## aqueous [Cu(H3SiO4)(H2O)], linear, singlet, ligand bound by 1 O, protonated at O ×3; ligand, in any protonation state: silicate
ωB97M-V/SMD//B3LYP-D4 with no outer waters results
Wiberg bond order from Cu to the ligand's O: 0.28
Wiberg bond order from Cu to water: 0.20